DFT results

Within r2SCAN+rVV10, the (10-12) surface of Ba3ZnTa2O9 (P-3m1) is found to have a surface formation energy of 1.4 J/m^2. The (110) surface of Al8SbAs7 (F-43m) was studied in DFT-r2SCAN, where its surface formation energy equals 0.8 J/m^2. Within r2SCAN+rVV10, the (01-18) surface of BiSbTe2S (R3m) is found to have a surface formation energy of 0.4 J/m^2. the Y4InTe3 (010) surface (Cmmm) was studied in r2SCAN+rVV10, where its surface formation energy equals 0.7 J/m^2.